optB88-vdW//rev-vdW-DF2 predicts that the reaction Ru(tmm)(CO)* → Ru(CO)* + tmm* on Ru(0001) (tmm: trimethylenemethane) (remark: the same calculation in rev-vdW-DF2 missed its lab check; close to its periodic image, so may depend on the cell's size) has an activation energy (E_a) relative to the adsorbed reactant state of 0.64 eV.
LAK gives YPb2 (No. 63) (structure optimized with r2SCAN, axes chosen so that b > a > c) a G/A (ballistic) across (111) of 0.506 ×10¹⁵ S/m².
r²SCAN+rVV10 predicts that the band of the O-H stretch of hydrogen-bonded OH bonded to Si (the higher in wavenumber of 2 such; one mode per cell) at the reacting site before the step O-H* + O-SiCl3* → (O)2SiCl2* + HCl (earlier: SiCl4 binds at O-H and loses Cl as HCl) on amorphous SiO2 with 4.1 OH per nm² (1.5 nm² cell) (remark: one small patch, and a learned potential made the glass) has a mean bond distance of the stretching bonds of 0.965 angstrom, an axial component of the bond's Cartesian interatomic force constant of 47.7 eV/Å² and a d(H···O) of 2.10 angstrom.
B2GP-PLYP-D3(BJ)//ωB97X-D3(BJ) gives the gas-phase ion-pair dissociation e⁻ + InH2F → InHF⁺ + H⁻ + e⁻ (remark: not checked against measurements) a thermochemical threshold at 0 K of 10.03 eV.
RPBE//rev-vdW-DF2 gives cyclo[C(CH2CH3)CH2CH2CH2CH2]* on Al/Ir-terminated IrAl(110) (remark: the same calculation in rev-vdW-DF2 missed its lab check) a formation energy ΔE_f with respect to gaseous CH4 and H2 of 7.16 eV.
LAK predicts that LuCoGa5 (P4/mmm) (r2SCAN structure) has a G/A (ballistic) across (001) of 0.301 ×10¹⁵ S/m², a G/A (ballistic) across (100) of 0.474 ×10¹⁵ S/m², a G/A (ballistic) across (110) of 0.508 ×10¹⁵ S/m², a G/A (ballistic) across (101) of 0.445 ×10¹⁵ S/m² and a G/A (ballistic) across (111) of 0.480 ×10¹⁵ S/m².
HSE06 on r²SCAN geometries predicts that an In atom (bonded to 6 O; 2.63 Å from the defect) at an O vacancy (charge +2; the missing O was bonded to 3 In and 1 Zn; nearest metals Zn at 1.9 Å, In at 2.3 Å, In at 2.4 Å, In at 2.6 Å and In at 3.4 Å) in amorphous multicomponent oxide with In, Ga and Zn cations in a mole ratio of 3:1:2 (remark: such values missed their lab check, which had only other elements; a learned potential made the glass; includes a lasting rearrangement of the glass) has a ¹¹⁵In quadrupolar coupling constant C_Q of 79 MHz.
LAK on r²SCAN geometries predicts that heavily bismuth-doped SiGe (F-43m, 1.5×10²¹ dopant atoms/cm³ on 6.25% of the germanium sites) (ordered alloy, periodically repeated neutral dopants, lattice constants fixed at the undoped r2SCAN values, no SOC) (remark: not checked against measurements) has a L-valley offset from the conduction band edge in the undoped material of 0.450 eV and a doping-induced change in the conduction valley offset E_L − E_c of 0.040 eV.
r²SCAN+rVV10 predicts that a wurtzite GaN(0001) capacitor with short-circuited Ag(111) electrodes (film: 8 cation layers, single domain, electrodes: FCC Ag strained to film, interfaces: abrupt, layer numbering: ascending in the direction of P) (remark: not checked against measurements) has an electronic density of states D(E_F) in cation layer 1 of 0.013 per eV per cation, an electronic density of states D(E_F) in cation layer 2 of 0.0030 per eV per cation, an electronic density of states D(E_F) in cation layer 3 of 0.00056 per eV per cation, an electronic density of states D(E_F) in cation layer 4 of 0.00018 per eV per cation, an electronic density of states D(E_F) in cation layer 5 of 0.00054 per eV per cation and an electronic density of states D(E_F) in cation layer 6 of 0.0026 per eV per cation.
HSE06 + Boltzmann transport with a constant mean free path gives Lu2Pd2Pb (No. 127) (r2SCAN-optimized geometry) (remark: not checked against measurements) a transverse orbital magnetoresistance ratio averaged over three axes for field times mean free path of 100 T nm of 1.5 %, a transverse orbital magnetoresistance ratio averaged over three axes for field times mean free path of 1000 T nm of 36 %, a longitudinal orbital MR (three-axis average, field × mean free path = 100 T nm) of 0.66 % and a longitudinal orbital MR (three-axis average, field × mean free path = 1000 T nm) of 9.0 %.
HSE06 on r²SCAN geometries predicts that an O atom (bonded to 2 In and 1 Zn at 1.97 to 2.10 Å) in InGaZnO4 in a low-density amorphous state at 5.24 g/cm³ (defect-free, melt-quenched sample 4) (remark: such values missed their lab check; a learned potential made the glass; the sign means little, as η is near 1) has an electric quadrupole coupling constant C_Q of the O-17 nucleus of 5.07 MHz.
r²SCAN ΔSCF on r²SCAN+rVV10 geometries predicts that a C atom (in C5H5N; bonded to H and 2 C; one of 3 alike) of reacted pyridine (inserted into a surface Si-Si bond) on fluorine-passivated Si(100)-2×1 surface with a single F on every dimer atom (adsorption density 0.85 nm⁻²) (remark: other products may be lower) has a binding energy E_b of the carbon 1s level with respect to the vacuum level of the surface without adsorbates (calibrated to one measured line) of 290.14 eV.
r²SCAN+rVV10 gives polar orthorhombic Hf0.5Zr0.5O2 (space group 29) with cation-site Y at 6.25% and compensating O vacancies on 1.56% of the O sublattice ((111)-oriented film, ε = +3% (biaxial), one Hf15Zr15Y2O63 special quasirandom structure, monodomain, x1 along the long cell axis, x3 along P referenced to fluorite) (remark: not checked against measurements) a d33,f (clamped film, out-of-plane) of 1.96 pm/V.
LDA on PBEsol geometries gives hydrogen atoms inserted at random interstitial positions in Cu (copper) (No. 225) (c = 12.0/100 per lattice site) a N(E_F) of 0.25 states/(eV atom).
PBE0-D3(BJ)/SMD//B3LYP-D4 gives the aqueous cleavage of the Si-Si bond of Si(OH)F-Si on an edge of a ten-atom cage cut from silicon and capped with H, as on a (100) face (a cluster model of silicon) by HF (3 further explicit waters, etchant at 1 mol/L, associative path) (remark: this method missed its lab check; the change with temperature is unreliable) a log₁₀(k_TST/s⁻¹) per bond (80 °C, [etchant] = 1 M) of 2.9.
HSE06 (relaxed in HSE06) predicts that N on O's site in amorphous In-Ga oxide (In:Ga = 1:1) (at an O site originally bonded to Ga at 1.85 Å, Ga at 1.88 Å, Ga at 2.04 Å) (remark: a learned potential made the glass; not checked against measurements, and a related check on crystals missed; one site in one model) has an effective Hubbard correlation energy U of the defect of -0.63 eV.